* dipolar dissociation (DD) channel e⁻ + SiOCl → Cl⁻ + [SiO]⁺ + e⁻ (gas phase): CCSD(T)//ωB97X-D3(BJ) (remark: not checked against measurements) thermochemical threshold energy at 0 K 9.79 eV
* α-cristobalite SiO2(101) surface with 2.4 trimethylsiloxy groups/nm² and 2.4 OH/nm², etch step (*O)Si(CH3)3 + SF4(g) → (*O)SiF(CH3)2 + CH3(SF3)(g) (SF4 replacing CH3), surface area of 1.63 nm² per cell: ωB97M-V//r2SCAN+rVV10 with a CCSD(T) cluster correction (remark: not checked against measurements) adsorption energy before reaction (negative if bound) -0.34 eV, reaction energy (from the separated reactants to the separated products) -2.03 eV, reaction energy (from the separated reactants to the adsorbed products, before desorption) -2.64 eV
* amorphous HfO2/monolayer WS2 stack, O atom (bonded to 1 H at 0.97 Å and 3 Hf at 2.42 to 2.49 Å; 1.8 Å into the amorphous HfO2 from the interface) in a stack: HSE06 ΔSCF on HSE06+D3(BJ) geometries (remark: atoms' shifts narrowly missed their lab check; one small model of the interface) core-level O 1s binding-energy shift (relative to the mean line inside the amorphous HfO2) 1.84 eV
* α-Al2O3, S at the O position, net magnetization 1 μB (q = +5), 0 μB (q = +4): HISS (remark: it has rearranged away from the named sites; an unsure charge correction; such values missed their lab check) relaxation energy (charge +5, from the geometry of charge +4) 1.65 eV, Huang Rhys factor (charge +5, from the geometry of charge +4) 33, effective phonon energy (charge +5, along the +5/+4 configuration coordinate) 43 meV, relaxation energy (charge +4, from the geometry of charge +5) 1.57 eV, Huang Rhys factor (charge +4, from the geometry of charge +5) 25, effective phonon energy (charge +4, along the +5/+4 configuration coordinate) 56 meV
* NH2/NH-terminated amorphous Si3N4 (4.3 NH2/nm², 4.3 NH/nm²), reaction N-[C4H8O]* + HfCp2Me2 → N-Hf(C5H5)2Me* + [C4H8O]Me* (HfCp2Me2 = bis(cyclopentadienyl)dimethylhafnium) at a full inhibitor layer of butanal (bound by butanal → C4H8O*; 0.9 per nm²), A = 1.16 nm², P = 10 Pa: transition-state theory on r2SCAN+rVV10 (remark: not checked against measurements; a structure isn't fully relaxed; from a constrained structure, not a true saddle; its edge-sharing tetrahedra may be unusually reactive; one patch of a glass that a learned potential made; the slab has a lower form; with estimated vibrations) log10 of the prefactor of the reaction from the adsorbed state in s⁻¹ (250 °C) 10.9, log10 of the rate constant of the reaction from the adsorbed state in s⁻¹ (250 °C) -33.2
* Si(100)-(2×1) with two H per dimer, one on each dimer atom, reaction Si-H* + RuCpEt(CO)2 → Si-Et* + RuH(C5H5)(CO)2 (RuCpEt(CO)2 = dicarbonyl(cyclopentadienyl)(ethyl)ruthenium), A = 1.18 nm², P = 10 Pa: transition-state theory on optB88-vdW//r2SCAN+rVV10 (remark: r2SCAN+rVV10 missed its lab check on sticking probabilities; a lower path may exist; with estimated vibrations) log10 of the net rate per site in s⁻¹, ignoring competing reactions (150 °C) -17.6, log10 of the net rate per site in s⁻¹, ignoring competing reactions (250 °C) -14.4, log10 of the net rate per site in s⁻¹, ignoring competing reactions (350 °C) -12.2, log10 of the net rate per site in s⁻¹, ignoring competing reactions (450 °C) -10.6
* gas-phase dissociation Ge(allyl)Cl3 → Ge(allyl)Cl2 + Cl: ωB97M-V//ωB97X-D3(BJ) (remark: not checked against measurements) bond dissociation energy at 0 K 3.96 eV
* reaction Me-amd* + O* → CH3NC(CH2)NCH3* + OH* on Ru(10-11), Me-amd: N,N'-dimethylacetamidinate: harmonic transition-state theory on rev-vdW-DF2 (remark: this method missed its lab check on barriers; the barrier may be too low, as DFT didn't follow the whole path) log10 of the forward rate constant in s⁻¹ (200 °C, per site at unit coverages) -0.3, log10 of the forward rate constant in s⁻¹ (300 °C, per site at unit coverages) 1.9, log10 of the forward rate constant in s⁻¹ (400 °C, per site at unit coverages) 3.5, log10 of the backward rate constant in s⁻¹ (300 °C, per site at unit coverages) 5.2
* SiHF adsorbed on Mo(110): r2SCAN+rVV10//rev-vdW-DF2 (remark: the same calculation in rev-vdW-DF2 missed its lab check) formation energy (against HF(g), SiH4(g) and H2(g)) -3.16 eV
* oxygen vacancy in amorphous In–Ga–Zn–O (In:Ga:Zn = 3:1:2), 168-atom model no. 2, E_F = E_CBM, chemical potential from ½O2: HSE06 (remark: a learned potential made the glass; not checked against measurements) formation energy at the most stable site (charge +2) 1.57 eV, formation energy at the most stable site (charge 0) 2.22 eV
* pristine NiAl (110) facet, C atom (bonded to 2 H and 2 C; one of 2 alike) of intact adsorbed BuSH, areal coverage of 1.08 per square nanometer: PBEsol ΔSCF on r2SCAN+rVV10 geometries (remark: its lab check passed, but had no case like this; the hole is probably overscreened in this small cell) core-level C 1s binding energy (from the Fermi level, calibrated to one measured line) 285.13 eV
* CHCHCHCHCH on Rh(111) with 9.9 preadsorbed O atoms per nm², in-plane cell area 1.01 nm²: rev-vdW-DF2 (remark: the layer rearranges into a higher form than its reference, and a lower one may exist; the search may have missed a lower arrangement of the layer) shortest bond from adsorbate C to surface Rh 2.02 Å, longest C-C bond length within the adsorbate 1.46 Å
* gaseous CoH(CO)2: PW6B95-D3(BJ)//ωB97X-D3(BJ) (remark: the singlet is spin-contaminated, so the true gap may be twice this) energy of the singlet relative to the triplet 36.6 kJ/mol
* C4H5NO4²⁻ anion in an aqueous medium, singlet; ligand, in any protonation state: L-aspartate: ωB97M-V/SMD//B3LYP-D4 with 12 explicit outer waters mean total intrinsic atomic orbital charge on the outer waters -0.73 e
* reactant complex of the gas-phase reaction CoCp(CO) + Si(NH2)4 → CoH(NHSi(NH2)3)Cp(CO), triplet; second reactant: a molecular model of an amino group; surface modeled: silicon nitride: PBE0-D3(BJ)//ωB97X-D3(BJ) (remark: not checked against measurements) enthalpy at 298 K relative to the separated reactants -61.2 kJ/mol
* the second transition state in the aqueous cleavage of the Si-O bond of Si(NHSiH3)2(OH)-OSiH3 (a cluster model of silicon oxynitride) by OH⁻, 3 further explicit waters, etchant at 1 mol/L, associative path; at this point: Si-O breaks: ωB97M-V/SMD//B3LYP-D4 Si-O Wiberg bond order (bond to the leaving group) 0.15, intrinsic atomic orbital charge on the central Si 1.81 e, intrinsic atomic orbital charge on the leaving O -1.05 e
* the gas-phase dissociative ionization e⁻ + GeMe2(OMe) → GeMe2 + OCH3⁺ (rearranged) + 2 e⁻: B2GP-PLYP-D3(BJ)//ωB97X-D3(BJ) (remark: not checked against measurements; a structure keeps a stray imaginary mode) thermochemical threshold energy at 0 K 9.90 eV
* amorphous oxide with a metal composition of In:Ga:Zn = 5:1:6, O atom (bonded to 1 Ga and 2 Zn; 2.70 Å from the defect) at an O vacancy holding one H (charge +1; as H on metal; the missing O was bonded to 1 In, 1 Ga and 2 Zn; nearest metals Zn at 1.9 Å, In at 2.0 Å, Ga at 2.9 Å, Zn at 3.5 Å and Zn at 3.6 Å): r²SCAN (remark: not checked against measurements; a learned potential made the glass; includes a lasting rearrangement of the glass; without the cell's charged background, about 0.2 eV higher per unit of positive charge; with the core hole its sign may differ) initial-state O 1s binding-energy shift (relative to its element's mean in the defect-free film) -0.16 eV, initial-state O 1s binding-energy shift (relative to the same atom without the defect) 0.04 eV
* H interstitial near the interfaces of a Hf0.5Zr0.5O2/SiO2/Si(001) gate stack, 2.0 Å into the amorphous Hf0.5Zr0.5O2 from interface 3, the second interface of SiO2 with Hf0.5Zr0.5O2, bonded to 1 O at charge +1, bonded to 1 Hf + 1 Zr at charge -1: r²SCAN (remark: one site in one model; shallow levels aren't counted; its depth differs with its charge) stable charge with the Fermi level at the VBM of Si 1 e, stable charge with the Fermi level at the CBM of Si -1 e
* amorphous oxide with a metal composition of In:Ga:Zn = 1:3:6, O atom (neighbours Ga at 1.90 Å (which has 3 O), Ga at 1.90 Å (4 O), Zn at 2.01 Å (4 O); 2.37 Å from the defect) at an O vacancy (charge 0; the missing O was bonded to 1 Ga and 3 Zn; nearest metals Zn at 2.1 Å, Zn at 2.1 Å, Zn at 2.5 Å, Ga at 2.6 Å and Ga at 3.1 Å): LAK on r2SCAN geometries (remark: such values missed their lab check; a learned potential made the glass) quadrupole coupling C_Q of ¹⁷O 4.79 MHz, field-gradient asymmetry η 0.49
* O vacancy with added N near the amorphous Al2O3/amorphous InGaZn4O7 interface, 1.9 Å into the a-Al2O3 from interface 1: HSE06 (remark: one site in one model; a metastable level; this method missed its lab check) transition level above valence band of amorphous InGaZn4O7 (+1/0) 1.72 eV
* LuPd2Si2 (space group I4/mmm), r2SCAN structure: r2SCAN + Boltzmann transport with a constant mean free path (remark: this method missed its lab check; the bands' parts of the mean Hall coefficient nearly cancel, so unequal scattering could change even its sign) ordinary weak-field Hall coefficient at 295 K (negative if electron-like) (field along a) 1.42 ×10⁻¹⁰ m³/C, ordinary weak-field Hall coefficient at 295 K (negative if electron-like) (field along c) -1.04 ×10⁻¹⁰ m³/C, ordinary weak-field Hall coefficient at 295 K (negative if electron-like) (averaged over directions) 0.597 ×10⁻¹⁰ m³/C
* reaction Pt(cyclo[C(CH2)CHCHCHCH])* → Pt* + cyclo[C(CH2)CHCHCHCH]* on Si-terminated PtSi(011) (axes b < a < c): harmonic transition-state theory on r2SCAN+rVV10//rev-vdW-DF2 (remark: the same calculation in rev-vdW-DF2 missed its lab check on barriers; the saddle has no imaginary mode on a rigid slab) log10 of the forward rate constant in s⁻¹ (200 °C) 6.0, log10 of the forward rate constant in s⁻¹ (300 °C) 7.1, log10 of the forward rate constant in s⁻¹ (400 °C) 7.9, log10 of the backward rate constant in s⁻¹ (300 °C, per site at unit coverages) 12.1
* monoclinic HfO2 (space group P2_1/c), defect pair of a missing O atom and the H interstitial, lowest-energy configuration for each charge state: HSE06 (remark: the supercell may bias an open shell's anisotropy; not checked against measurements) lowest principal value of the elastic dipole (positive if it expands the crystal) (charge -2, Fermi level at the valence band top) -5.6 eV, middle principal value of the elastic dipole (positive if it expands the crystal) (charge -2, Fermi level at the valence band top) 0.9 eV, highest principal value of the elastic dipole (positive if it expands the crystal) (charge -2, Fermi level at the valence band top) 11.8 eV
* Pca2_1 ZrO2 (010) slab in vacuum (8 cation layers), bulk P along [001], H2O surface density of 2 per 27 Å² on each of the two faces: PBEsol on r2SCAN+rVV10 geometries (remark: not checked against measurements) energy relative to the bulk monoclinic (P21/c) phase and free H2O at 0 K 16.0 meV per cation, energy of the crystal that it was cut from relative to the bulk monoclinic (P21/c) phase 52.3 meV per cation
* amorphous oxide with a metal composition of In:Ga:Zn = 1:3:2, In atom (neighbours O at 2.06, 2.07, 2.11 and 2.20 Å; nearest metal Zn at 3.11 Å; 2.26 Å from the defect) at an O vacancy (charge +1; the missing O was bonded to 2 In and 1 Ga; nearest metals In at 1.6 Å, In at 2.3 Å, Ga at 2.8 Å, Zn at 3.3 Å and Ga at 3.4 Å): LAK on r2SCAN geometries (remark: a learned potential made the glass; this form is never the stable one in HSE06) net s spin on the atom (in its PAW sphere) 0.012 electrons, net p spin on the atom (in its PAW sphere) 0.027 electrons, net d spin on the atom (in its PAW sphere) 0.009 electrons
* superlattice of alternating (100) layers of anatase TiO2 and GeO2, alternating 1 and 1 cation planes, zero stress: HSE06 on r2SCAN+rVV10 geometries (remark: not checked against measurements) energy relative to 0.5 anatase TiO2 + 0.5 rutile GeO2 137.5 meV per formula unit
* wurtzite GaN with Sc on 25% of the cation sites, (0001) film at -1% biaxial strain, one quasi-random Ga36Sc12N48 cell, single domain: r2SCAN+rVV10 (remark: not checked against measurements) piezoelectric constant e33 1.24 C/m², piezoelectric constant e31 -0.59 C/m², piezoelectric constant e15 -0.34 C/m², piezoelectric constant e31,f of a clamped film -1.12 C/m²
* pair of neutral Br and Ba atoms in vacuum, lowest state identified, negative values mean the barium end is negative: scalar-relativistic r2SCAN dipole moment (0.3 Å apart) -3.26 D, dipole moment (0.35 Å apart) -3.27 D, dipole moment (0.4 Å apart) -2.09 D, dipole moment (0.45 Å apart) 0.97 D, dipole moment (0.5 Å apart) 0.10 D, dipole moment (0.6 Å apart) -0.16 D
* W (space group Im-3m), random distribution of interstitial oxygen, defect-to-lattice-site ratio 3.0:100: LDA on PBEsol geometries density of states at the Fermi level 0.48 states/(eV atom)
* gaseous Si(CF3)F, name: fluoro(trifluoromethyl)silicon: ωB97M-V//ωB97X-D3(BJ) ground-state spin multiplicity 1
* wurtzite GaN, Bi at the Ga position, defect conc. 1E20/cm³, charge 0: PBEsol (partly with r2SCAN force constants) + T-matrix and Boltzmann transport (remark: the same calculation in r2SCAN missed its lab check) mean phonon-defect scattering rate from the force-constant change alone (1 THz) 0.34 ns⁻¹, mean phonon-defect scattering rate from the force-constant change alone (1.5 THz) 2.1 ns⁻¹, mean phonon-defect scattering rate from the force-constant change alone (2 THz) 10 ns⁻¹, mean phonon-defect scattering rate from the force-constant change alone (3 THz) 160 ns⁻¹, mean phonon-defect scattering rate from the force-constant change alone (4 THz) 73 ns⁻¹, mean phonon-defect scattering rate from the force-constant change alone (6 THz) 31 ns⁻¹